DFT results

Ti2Mo3Si3 [Ibam] | DFT-PBEsol | softest optical mode frequency at q = 0 (negative if unstable): 128.9 1/cm